Simulation summary

| formula | symmetry | case | method | remark | result | experiment |
|---|---|---|---|---|---|---|
| O$_3$Se | P$\bar{4}$2$_1$c, tetragonal | at 6 gigapascals | LAK | doubtful | hole mass (harmonic mean over directions) 4.772 m_e | - |
| SiZn$_2$ | Fm$\bar{3}$m, cubic | - | PET-OMAD-S (machine-learned potential) | - | bulk modulus 86 GPa | - |
| ordered TiMoS$_{0.5}$Se$_{3.5}$ | P3m1, trigonal | - | GFN1-xTB (tight binding) | doubtful: it relaxed to a cell whose proportions differ from the given one's by over 8% | density of states within about 0.4 eV of the Fermi level 0.619 states/eV per atom | - |
| ordered Zr$_{0.5}$Ti$_{0.5}$N | C2, monoclinic | under biaxial strain of -3% in the (010) plane | hybrid DFT (HSE06) | - | computed band gap 0.00 eV | - |
| GdY3Al4O12 | Pm | - | hybrid DFT (HSE06) | - | computed band gap 7.32 eV | - |
| Pb2I3Br | P-3m1 | - | DFT-PBEsol | - | hole mass (harmonic mean over directions) 0.691 m_e; elastic constant C11 -80.87 GPa; elastic constant C12 173.5 GPa; elastic constant C13 6.49 GPa; elastic constant C33 25.85 GPa | - |
| InScSeTe$_2$ | R$\bar{3}$m, rhombohedral | R$\bar{3}$m-ordered, unlike-pair fraction 33% | r²SCAN+D3(BJ) | - | energy relative to the R-3m order with 0% unlike pairs 16.96 meV/atom | - |
| GaMg$_2$N$_4$Sb | Pm, monoclinic | - | DFT (r2SCAN) | - | energy relative to the Pmn21 order 70.19 meV/atom | - |
| NTe | P$\bar{6}$m2, hexagonal | - | hybrid DFT (HSE06) | - | computed band gap 0.00 eV | - |
| RaSrCaFeS6 | F-43m | spins alternating (111) planes | DFT (r2SCAN) | - | net moment 0.00 μB per atom | - |
| BaMnO$_6$Os | P312, trigonal | parallel spins | TM | - | net moment 0.33 μB per atom | - |
| AgNiSn$_2$U$_2$ | P$\bar{6}$m2, hexagonal | - | DFT (r2SCAN) | - | density of states within about 0.2 eV of the Fermi level 0.864 states/eV per atom; spin polarisation near the Fermi level 41.39 %; largest spin moment on one atom 2.803 μB | - |
| Zr6C | P-31m | - | HSE12s | - | density of states within about 0.2 eV of the Fermi level 0.540 states/eV per atom | - |
| BiCaO$_3$ | R$\bar{3}$, rhombohedral | - | SevenNet-l3i5+D3(BJ) (machine-learned potential) | - | volume 15.1 Å³ per atom | - |
| Cd$_5$S$_2$Se$_3$SnTe | Cm, monoclinic | - | DFT-PBEsol | - | mean distance from the Cd site to its 6 nearest neighbours 2.825 Å | - |
| ordered Mg$_{0.25}$Hg$_{0.75}$S$_{0.25}$Se$_{0.75}$ | P3m1, trigonal | - | M06-SX | - | computed band gap 0.78 eV | - |
| CrS | P6$_3$/mmc, hexagonal | - | DFT (LDA) | - | density of states within about 0.2 eV of the Fermi level 1.261 states/eV per atom; mean Fermi velocity 1.846 10⁵ m/s; largest spin moment on one atom 1.321 μB; magnetocrystalline anisotropy (positive for an easy axis) 0.041 meV/atom; magnetocrystalline anisotropy per volume (positive for an easy axis) 0.533 MJ/m³; orbital moment of the most magnetic element -0.042 μB | CrS (monoclinic, C2/c): ordered moment 3.4 μB (for Cr, neutron diffraction) |
| CGe | P3m1, trigonal | - | DFT (r2SCAN) | doubtful: the cell isn't fully relaxed | mean electron mass 0.45 electron masses | - |
| HgS$_2$Zr | R$\bar{3}$m, rhombohedral | - | hybrid DFT (HSE06) | - | computed band gap 0.55 eV | - |
| Al$_6$CuNiRu$_2$ | Amm2, orthorhombic | - | DFT-PBEsol | - | volume 13.3 Å³ per atom | - |
| Hf$_2$S$_8$SiZr | P$\bar{4}$2m, tetragonal | - | DFT-PBEsol | without LO-TO splitting | top optical phonon 460 cm⁻¹ | - |
| STe | P6$_3$mc, hexagonal | - | WC | - | density of states within about 0.2 eV of the Fermi level 0.394 states/eV per atom; mean Fermi velocity 2.641 10⁵ m/s | - |
| CuS$_4$Zn$_3$ | P$\bar{4}$3m, cubic | - | DFT-PBEsol | - | shear modulus (Hill average) 25.97 GPa; Young's modulus (Hill average) 70.41 GPa; elastic constant C11 100.8 GPa; elastic constant C12 71.47 GPa; elastic constant C44 38.08 GPa; Poisson's ratio (Hill average) 0.356 | - |
| Ti3Ni4 | I4/mmm | - | DFT-PBEsol | - | energy of formation -0.36 eV per atom | - |